One He atom in amorphous SiO2 of low density (at one cell's bottleneck, in a ring of 9 Si and 9 O atoms, centred 2.86 Å from the nearest atom of the undisturbed glass, closest contact He to O 2.88 Å) was studied in transition-state theory on r2SCAN+rVV10 (remark: not checked against measurements; the glass is a bond-switching model; may be far too high, as there is hardly a barrier; uncertain by an order of magnitude or more; a real film may be far more permeable), where its log10 of the permeability in mol/(m s Pa) (that cell's, dilute gas, 25 °C) equals -12.4, its log10 of the permeability in mol/(m s Pa) (that cell's, dilute gas, 200 °C) equals -12.4, its log10 of the permeability in mol/(m s Pa) (that cell's, dilute gas, 400 °C) equals -12.3 and its log10 of the permeability in mol/(m s Pa) (that cell's, dilute gas, 900 °C) equals -12.3. Within transition-state theory on r2SCAN+rVV10, one Xe atom in porous organosilicate glass (SiCOH) with a CH3:Si ratio of 2:3 (Si<sub>27</sub>C<sub>18</sub>O<sub>45</sub>H<sub>54</sub> model) (single-cell bottleneck, center-to-nearest-atom distance 2.98 Å in the pristine glass, closest approach 3.35 Å between Xe and H) (remark: not checked against measurements; the glass is a bond-switching model; uncertain by an order of magnitude or more; a real film may be far more permeable) is found to have a log10 of the permeability in mol/(m s Pa) (that cell's, dilute gas, 25 °C) of -10.9, a log10 of the permeability in mol/(m s Pa) (that cell's, dilute gas, 200 °C) of -11.8 and a log10 of the permeability in mol/(m s Pa) (that cell's, dilute gas, 400 °C) of -12.2. One NH3 molecule in organosilicate glass (SiCOH) with CH2 as a quarter of its bridges (modelled as Si32C16O48H32) was studied in transition-state theory on r2SCAN+rVV10 (remark: not checked against measurements; the glass is a bond-switching model; may hold only below about 10^4 Pa; uncertain by an order of magnitude or more; a real film may be far more permeable; in some cells a lower path may be missing, or the top is approximate, as no saddle converged, or what the saddle joins is unconfirmed), where its log10 of the permeability in mol/(m s Pa) (dilute gas, 25 °C, median over 5 cells) equals -20.9.